Calculated properties

DFT (r2SCAN) run on MoRu3 (P6_3/mmc, No. 194), (10-10)-oriented surface finished: work function φ = 4.73 eV